First-principles data

We ran DFT-PBEsol on Cu2ScLuO2SeS in Imm2 (remark: doubtful: the cell and its end members may not have kept one structure) and found that its mixing enthalpy with respect to P4mm LuScCu2O2Se2 and P4mm LuScCu2O2S2 is 5.483 meV/atom.